Simulation summary

At the rev-vdW-DF2//r2SCAN+rVV10 level, Si2Cl6 adsorbed on bare amorphous InGaZnO4 (coverage 0.86 per nm², intact) (remark: not checked against measurements; one small patch, and a learned potential made the glass; at best metastable, as a reacted form is lower in r2SCAN+rVV10) shows an energy of adsorption, negative when adsorption is favorable of -1.58 eV. At the PBEsol at r2SCAN's lattice level, the carbon-hafnium pair (C_Si–Hf_Si) in quartz (SiO2) (No. 154) (charge 0, C1 symmetry, local vibrational mode: the 2nd highest of 5, in a phonon gap) (remark: its lab check passed, but had no case like this; the structure may be metastable in r2SCAN) shows a harmonic wavenumber of 995 1/cm. According to ωB97M-V//r2SCAN+rVV10, SiCl4 adsorbed on H-terminated diamond(111) (one H per surface C) (non-dissociative adsorption, θ = 1.14 nm⁻²) (remark: not checked against measurements) has an energy of adsorption, negative when adsorption is favorable of -0.42 eV. At the RPBE on rescaled PBEsol geometries level, a freestanding 2.2-nm-thick (111)-oriented thin film of Co (No. 225) (11-layer slab at 300 K, current in the [1-21] direction) (remark: not checked against measurements) shows a ballistic conductance per unit width for a Fermi level shift of -0.2 eV of 32.7 G₀/nm, a ballistic conductance per unit width for a Fermi level shift of -0.1 eV of 33.2 G₀/nm, a ballistic conductance per unit width for a Fermi level shift of +0.1 eV of 36.2 G₀/nm and a ballistic conductance per unit width for a Fermi level shift of +0.2 eV of 37.9 G₀/nm. At the r2SCAN+rVV10 level, the reaction Ge-S + H2O → Ge-OH + H-S of one molecule with one Ge-S bond in amorphous GeS2 (at one 2.23 Å bond picked as typical, with the attacked Ge bonded to 4 S, and the leaving S to 2 Ge at an angle of 109° to the bond) (remark: a learned potential made the glass) shows a zero-point energy correction to the reaction energy (relative to the free gas and the empty glass) of 0.02 eV. According to scalar-relativistic MP2, a two-atom system of uncharged Mg and W in free space (for the lowest-energy unrestricted determinant found) (remark: unlike r2SCAN's) has a N_α − N_β at R = 1.1 Å of 4. According to transition-state theory on HSE06-D3(BJ)//r2SCAN+rVV10, MoOCl4 adsorbed on a full inhibitor layer of (dimethylamino)trimethylsilane (bound by SiMe3(NMe2) + H* → SiC3H9* + C2H7N; 2.7 per nm²) on amorphous Al2O3 with 7.2 OH per nm² (1.11 nm² cell, gas at 10 Pa) (remark: not checked against measurements; one patch of a glass that a learned potential made; the slab has a lower form; with estimated vibrations) has a common logarithm of the fraction of sites occupied by the intact molecule at equilibrium at 400 °C, disregarding reactions of -7.1. According to HSE06-D3(BJ)//r2SCAN+rVV10, the etch reaction ZrF4(s) + 2 CH4(g) → ZrF2(CH3)2(g) + 2 HF(g) of solid ZrF4 (C2/c) (remark: only r2SCAN+rVV10 has a lab check's verdict) has an overall reaction energy, normalized per atom removed of 6.91 eV. At the DFT-PBEsol level, the open [11-2] step on the (111) surface of Rh (No. 225) (unreconstructed monolayer-high step modeled by a (465) vicinal slab with 13.3 Å terraces, at the Rh site having 10 neighbors within a radius of 3.20 Å) shows a displacement u_⊥ from the bulk lattice site (normal to the vicinal plane, positive outwards) of 0.03 Å, an average bond length change relative to bulk of -0.2 % and a centre of gravity of the occupied d states referenced to the Fermi energy of -2.73 eV. According to PBE0-D3(BJ)//ωB97X-D3(BJ), the gas-phase dissociative ionization e⁻ + ZnH(hmds) → Zn(hmds) + H⁺ + 2 e⁻ (hmds: bis(trimethylsilyl)amido) (remark: not checked against measurements) has a 0 K thermochemical threshold energy of 16.99 eV. According to transition-state theory with Eckart tunneling on PW6B95-D3(BJ)//ωB97X-D3(BJ), gas-phase silyl group transfer between MoO2Cl2 and SiHCl3 producing MoO2(SiCl3)Cl and HCl (remark: not checked against measurements) has a log₁₀[k_∞(100 °C)/(cm³ molec⁻¹ s⁻¹)] of -38.4, a log₁₀[k_∞(200 °C)/(cm³ molec⁻¹ s⁻¹)] of -33.3, a log₁₀[k_∞(300 °C)/(cm³ molec⁻¹ s⁻¹)] of -30.0 and a log₁₀[k_∞(400 °C)/(cm³ molec⁻¹ s⁻¹)] of -27.7. At the B2GP-PLYP-D3(BJ)//ωB97X-D3(BJ) level, dissociative ionization of gaseous HfF3Cl into HfF2Cl + F⁺ + 2 e⁻ by electron impact (remark: not checked against measurements) shows a 0 K thermochemical threshold energy of 24.27 eV. At the DFT-HSE06 level, Na on Al's site in zinc-blende AlP (F-43m) (charge -2) (remark: its small supercell probably lowers the symmetry) shows a separation between the sodium atom and each of its 4 nearest phosphorus atoms of 2.57 Å and a harmonic sodium–phosphorus stretch constant for the 4 closest phosphorus atoms of 4.1 eV/Å². At the RPBE//r2SCAN+rVV10 level, the ligand transfer F* + SiCl2(CH3)2 → Cl* + SiFCl(CH3)2, which hands Cl to a top Ti atom (originally bonded to 4 O and 2 F) on fluorinated anatase TiO2(101) (10.3 F nm⁻²) (1.16 nm² surface cell) (remark: not checked against measurements) shows an adsorption energy before reaction (negative if bound) of 0.24 eV, a reaction energy ΔE = E(separated products) − E(separated reactants) of -0.10 eV and an energy of reaction from the isolated reactants to the adsorbed products, without desorption of 1.41 eV. At the CCSD(T)//ωB97X-D3(BJ) level, the gas-phase dissociative ionization e⁻ + InHMeCl → InMeCl⁺ + H + 2 e⁻ (remark: not checked against measurements) shows a 0 K thermochemical threshold energy of 9.86 eV. According to r2SCAN with a full core hole, an O atom (neighbours Zn at 1.97 Å (which has 4 O), In at 2.12 Å (6 O), In at 2.16 Å (6 O), Zn at 2.22 Å (5 O)) in In-Zn-O in the amorphous phase (In:Zn at. ratio 1:1) (quenched sample no. 2, free of defects, convolved with a 1 eV broadening function, energies calibrated on the observed peak of ZnO) (remark: not checked against measurements; a learned potential made the glass) has an O K-edge absorption intensity at the top of peak 1 of 2 (as a cross section) of 1.29 Mb and a cross section at the 2nd of 2 maxima in the O K-edge NEXAFS of 0.78 Mb. At the ωB97X-D3(BJ) level, gaseous CrO3 (name: chromium trioxide) shows a center-to-ligand Cr-O separation of 1.560 Å and an O–Cr–O valence angle of 117 degrees. According to ωB97X-D3(BJ), the transition state of the gas-phase reaction HfCp2Cl2 + HOSiH2OSiH2OH → Hf(OSiH2OSiH2OH)CpCl2 + CpH (singlet path, step 2 of 2; path: direct proton transfer from the second OH; second reactant: a molecular model of a pair of neighbouring silanols; surface modeled: silica) has an imaginary frequency ν‡ (absolute value) of 1021 1/cm, an additional inter-reactant Hf–O bond distance of 2.19 Å, a Mayer bond index of the additional Hf–O bond joining the two reactants of 0.52 and a sum of Hirshfeld atomic charges Σq over the fragment from reactant 1 of 0.17 e. At the DFT-r2SCAN level, SiC (No. 186) (4H polytype, uniaxial strain perpendicular to (11-20), fixed lateral lattice parameters) shows a Si-C bond length (most elongated bond of this type) under a tensile strain of 33% of 2.327 Å. At the HSE06 on r2SCAN geometries level, a Zn atom (bonded to 4 O; 3.38 Å from the defect) at an O vacancy (charge 0; the missing O was bonded to 2 Ga and 1 Zn; nearest metals Ga at 1.4 Å, Ga at 1.6 Å, Zn at 1.7 Å, Zn at 3.3 Å and Zn at 3.4 Å) in amorphous Ga-Zn oxide (Ga:Zn = 1:5) (remark: such values missed their lab check; a learned potential made the glass) shows a zinc-67 quadrupolar coupling C_Q of 15.6 MHz. According to r2SCAN+rVV10, the band of the skeletal bend at N bonded to two C and Hf (mixed with the motion of the slab's own bonds; skeletal bend at Hf bonded to three N and two Si; 2 modes per cell) at the reacting site after the step Hf(NEtMe)4 → Hf(NEtMe)3* + NEtMe* on clean p(2×2)-reconstructed Si(100) surface with asymmetric dimers (cell area 1.2 nm²) (remark: the product may have lower forms) has an intensity-weighted mean harmonic frequency of 407 1/cm and a harmonic vibrational frequency upon H-to-D isotopic substitution of 360 1/cm. At the RPBE ΔSCF on r2SCAN+rVV10 geometries level, a C atom (bonded to 2 H and C, and to Ru of the surface) of intact adsorbed C2H4 on pristine RuAl(110) (1.00 nm⁻² coverage) (remark: not checked against measurements) shows a ΔBE(C 1s) vs. C bonded to 2 H and C in C2H4(g) after adding Φ of the adsorbate-free surface of -2.65 eV. According to PBEsol on rescaled r2SCAN geometries, hydrogen interstitial migration in TiSi2 (No. 70) (a shortest, b intermediate, c longest) (remark: not checked against measurements) has an E_m in the (001) plane (w/o ZPE) of 0.44 eV and a ZPE-corrected (001) in-plane migration barrier (ZPE from r2SCAN) of 0.42 eV. At the DFT-r2SCAN level, Ta (No. 229) (fully relaxed (110)[1-11] shear deformation) (remark: the structure may change to another form before the highest stress) shows a stiffness of the softest long-wavelength acoustic mode at a shear strain of 21% of 6.9 GPa. At the RPBE ΔSCF on r2SCAN+rVV10 geometries level, a surface Co atom (bonded to H and 7 Si; 0.6 Å below the adsorbate-free surface's top heavy atom) beside reacted SiH2(NEt2)2 (split into C8H21N2Si (on Co and Si) and H (on Co)) on pristine CoSi2(111) terminated by a complete Si–Co–Si triple layer (0.91 nm⁻² coverage) (remark: its lab check passed, but had no case like this; other products may be lower) shows a binding energy offset of the cobalt 2p3/2 photoemission peak from the substrate's own peak of 0.01 eV. At the rev-vdW-DF2//r2SCAN+rVV10 level, the reaction Ta(NMe2)5 → C10H29N5Ta* + H* (by C-H scission; Ta(NMe2)5 = pentakis(dimethylamido)tantalum) at a full inhibitor layer of aniline (bound by aniline → C6H6N* + ½ H2; 1.9 per nm²), less one molecule per cell, on bare Ru(0001) (1.57 nm² cell) (remark: not checked against measurements) shows a saddle-point energy relative to the isolated reactants of -0.58 eV, an activation barrier from the adsorbed state of 0.50 eV, an increase in TS energy caused by the inhibitor, relative to the uninhibited surface, each at its best site of 0.88 eV and a final-state energy with products adsorbed, relative to reactants at infinite separation of -1.44 eV. At the PBEsol ΔSCF on r2SCAN geometries level, the fluorine-nitrogen pair (F_O–N_O) in Si2N2O (No. 36) (charge 0, atom: N with 2 Si at 1.62 Å, part of the defect) (remark: such values missed their lab check) shows a N 1s core-electron binding energy shift (ΔCEBE) relative to the pristine lattice of -2.60 eV. According to scalar-relativistic CCSD(T), a two-atom system of uncharged Cd and Cs in free space (lowest electronic state found, head-on collision, vs. center-of-mass energy) (remark: not checked against measurements) has a minimum interatomic separation R_min in a collision at 1000 eV of 0.737 Å and a minimum interatomic separation R_min in a collision at 3000 eV of 0.530 Å. According to r2SCAN+rVV10, the reaction N-H* + HfCp(OMe)3 → N-Hf(OMe)3* + CpH (HfCp(OMe)3 = (cyclopentadienyl)trimethoxohafnium) on a-Si3N4 slab terminated by NH2 (4.3 nm⁻²) and NH (4.3 nm⁻²) (1.16 nm² supercell) (remark: its edge-sharing tetrahedra may be unusually reactive; one patch of a glass that a learned potential made; the slab has a lower form) has a length of the new Hf-N bond in the product of 2.06 Å. At the DFT-PBEsol level, wurtzite Ga0.75Sc0.25N with 8.33% La on the cation sublattice (zero stress, one Ga32Sc12La4N48 special quasirandom structure (SQS)) (remark: not checked against measurements) shows a piezoelectrically stiffened longitudinal sound velocity along the c axis of 6.56 km s⁻¹. According to DFT-r2SCAN, an O atom (bonded to 3 In and 1 Zn; 2.79 Å from the defect) at an O vacancy holding one H (charge -1; as H on metal; the missing O was bonded to 1 In, 1 Ga and 2 Zn; nearest metals In at 1.4 Å, In at 2.1 Å, In at 2.1 Å, Zn at 3.0 Å and Ga at 3.4 Å) in amorphous In-Ga-Zn-O (In:Ga:Zn = 4:2:3) (remark: such values missed their lab check; a learned potential made the glass; metals trap two of the electrons, and in HSE06 such forms are almost never as stable as charge +1) has a ¹⁷O QCC (C_Q) of 3.88 MHz and an electric-field-gradient (EFG) asymmetry η of 0.47. According to harmonic transition-state theory on r2SCAN+rVV10//rev-vdW-DF2, the reaction SiHF2* → SiHF* + F* on Si-terminated NbSi2(10-12) (remark: the same calculation in rev-vdW-DF2 missed its lab check on barriers) has a log10 of the forward rate constant in s⁻¹ at 200 °C of 8.5, a log10 of the forward rate constant in s⁻¹ at 300 °C of 9.2 and a log10 of the forward rate constant in s⁻¹ at 400 °C of 9.7.